Simulation summary

* underdense amorphous InGaZnO4 of density 4.75 g/cm³, Zn atom (bonded to 4 O; 2.36 Å from the defect) at interstitial H (charge -1; as H on metal; nearest metals Ga at 1.6 Å, Zn at 2.4 Å, Ga at 3.3 Å, Zn at 3.4 Å and Zn at 3.5 Å): DFT (r2SCAN) (remark: such values missed their lab check; a learned potential made the glass; usually not the lowest form at this charge) nuclear quadrupole coupling constant C_Q of ⁶⁷Zn -27.6 MHz, quadrupolar asymmetry 0.72